Simulation summary

formula & space group & system & functional & remark & result \\
\hline
MgO & - & Cd dopant on a Mg site, spin magnetic moments of 1 and 0 μB in charge states +1 and 0, respectively & DFT-HSE06 & - & transition level ε(1+/0) measured from the VBM 0.30 eV; transition level ε(1+/0) measured down from the CBM 6.24 eV \\
beta-Si₃N₄ & - & pair made of a Si-on-N antisite and H in an interstitial position, 3-coordinate N site, mean N–Si bond length 1.74 Å, spin-only moments 1 μB (charge +1) and 0 μB (charge 0) & DFT-HSE06 & one charge is never the lowest (negative U) & transition level ε(1+/0) measured from the VBM 1.37 eV; transition level ε(1+/0) measured down from the CBM 4.40 eV \\
zinc-blende GeSi & F-43m & K on Ge's site & r²SCAN with HSE06 band edges & not converged with the cell's size; a charge may not be stable & transition level ε(1+/0) measured from the VBM 0.07 eV; transition level ε(1+/0) measured down from the CBM 1.03 eV \\
zincblende ZnS & - & F in an interstitial position & DFT-HSE06 & a lower state may be missing; the host's gap may be too narrow; this method missed its lab check & transition level ε(1+/1-) measured from the VBM 0.61 eV; transition level ε(1+/1-) measured down from the CBM 2.77 eV \\